r²SCAN+U gives Mn2O(PO4) (No. 15) a density-of-states mass of conduction electrons of 6.3 m_0, a NC (300 K) of 4e+20 cm^-3, an energy separation to the next conduction band of the same spin of 0.52 eV, a valence-band hole effective mass of 3.6 m_0, a m*_DOS,h of 3.2 m_0 and an effective density of states for holes at T = 300 K of 1.4e+20 cm^-3. r²SCAN+rVV10 predicts that C8H5NO (P21/c) has a density-of-states mass of conduction electrons of 8.2 m_0, a NC (300 K) of 5.9e+20 cm^-3, a gap to the next-higher conduction band of 0.00 eV, a valence-band hole effective mass of 8.3 m_0, a m*_DOS,h of 7.4 m_0 and an effective density of states for holes at T = 300 K of 5e+20 cm^-3. DFT-r2SCAN predicts that Na3Cu3As2 (No. 166) has a density-of-states mass of conduction electrons of 0.29 m_0, a NC (300 K) of 4e+18 cm^-3, a gap to the next-higher conduction band of 1.10 eV, a valence-band hole effective mass of 0.66 m_0, a m*_DOS,h of 1.4 m_0 and an effective density of states for holes at T = 300 K of 4e+19 cm^-3. r²SCAN+rVV10 gives C14H12O4S (No. 9) a density-of-states mass of conduction electrons of 9.9 m_0, a NC (300 K) of 7.8e+20 cm^-3, a gap to the next-higher conduction band of 0.01 eV, a valence-band hole effective mass of 11 m_0, a m*_DOS,h of 10 m_0 and an effective density of states for holes at T = 300 K of 8e+20 cm^-3.